Calculated properties

BeMg$_{2}$STe$_{2}$ in Imm2 by DFT (PBEsol) -> mean electron mass 0.29 electron masses
AuCo$_{2}$Fe$_{2}$Ti in Imm2, biaxially strained by +2% in the (001) plane, cell otherwise fixed by DFT (PBEsol) (remark: doubtful; without LO-TO splitting) -> top optical phonon 333 cm⁻¹
Be₂HgZnSe₄ in Cm, #8 by MACE-MPA-0 (machine-learned potential) -> bulk modulus 63 GPa
Ti$_{3}$ScSb$_{2}$P$_{2}$ in P3m1 by HSE06 hybrid DFT -> energy of formation -1.09 eV per atom
Nb$_{3}$Se in Pm-3n by PET-OMAD-S (machine-learned potential) -> energy of formation -0.22 eV per atom
Co$_{2}$IrTi$_{3}$ in P4/mmm by r2SCAN meta-GGA (remark: doubtful) -> elastic constant C44 96.21 GPa, Poisson's ratio (Hill average) 0.293, longitudinal speed of sound in a polycrystal 5.832 km/s, transverse speed of sound in a polycrystal 3.158 km/s, elastic Debye temperature 436.6 K
chalcopyrite ZnGeP$_{2}$, [100]–[001] shear strain: +2.25% by r2SCAN meta-GGA -> static permittivity 12.2 [lab value: unstrained ZnGeP2 (chalcopyrite, I-42d): static permittivity = 11.48]
Zn$_{5}$Be$_{3}$S$_{5}$Se$_{3}$ in P3m1 by r2SCAN meta-GGA (remark: without LO-TO splitting) -> top optical phonon 630 cm⁻¹